Computed values

compound & case & method & remark & isotropic ³¹P hyperfine coupling a [MHz] & axial ³¹P hyperfine coupling b (A∥ = a + 2b) [MHz] \\
\hline
3C-gallium(III) phosphide & Mn_Ga, charge 0, spin 2, about C3v symmetry, nucleus: P with 4 Ga at 2.36 Å, 5.98 Å from the atom with the most spin, mean of 3 alike & r²SCAN on HSE06 geometries & the isotropic part lacks core polarization & 0.38 & -2.00 \\